Simulation summary

compound, symmetry, system, theory, remark, result
Ti8Si2C3N, Cm, shear strain of +4.5% between the [001] and [010] directions, GFN1-xTB (tight binding), -, strain energy 6.774 meV/atom; τ 3.957 GPa
ZnSbAs, P3m1, -3% equibiaxial strain in (0001), PET-OMAD-S (machine-learned potential), -, strain energy 10.91 meV/atom; mean in-plane normal stress in the tension-positive convention -2.783 GPa
K4WO5, I4, -1% equibiaxial strain in (110), Hartree-Fock, "doubtful: the cells may differ in a second way, such as a distortion that only some of them made, so their differences needn't come from the stated change", strain energy -0.704 meV/atom; mean in-plane normal stress in the tension-positive convention -0.370 GPa
CuMo8, I4/mmm, +0.5% uniaxial strain along [110], PET-OMAD-S (machine-learned potential), -, strain energy 0.187 meV/atom; axial stress under uniaxial loading (tensile positive) 0.840 GPa